DFT results

1. gas-phase reaction RhF6 → RhF5 + F: a collision-limit estimate on r2SCAN-D4//PBE0-D3(BJ) with Lindemann falloff (remark: not checked against measurements) log10 of an upper bound on the rate constant in s⁻¹ (300 °C, in 100 Pa of N2) -6.3
2. gas-phase reaction Mo(acac)3 → Mo(CH3C(O)CHC(CH2)O)(acac)2 + H, acac: acetylacetonate: a collision-limit estimate on ωB97M-V//PBE0-D3(BJ) with Lindemann falloff (remark: not checked against measurements) log10 of an upper bound on the rate constant in s⁻¹ (300 °C, in 100 Pa of N2) -16.3
3. gas-phase reaction WO3 → WO2 + O: a collision-limit estimate on r2SCAN-D4//PBE0-D3(BJ) with Lindemann falloff (remark: not checked against measurements; the products need a change of spin) log10 of an upper bound on the rate constant in s⁻¹ (300 °C, in 100 Pa of N2) -41.7
4. the gas-phase reaction Ta(CH3O)5 → TaO(CH3O)4 + CH3: a collision-limit estimate on r2SCAN-D4//PBE0-D3(BJ) with Lindemann falloff (remark: not checked against measurements) log10 of an upper bound on the rate constant in s⁻¹ (300 °C, in 100 Pa of N2) -11.1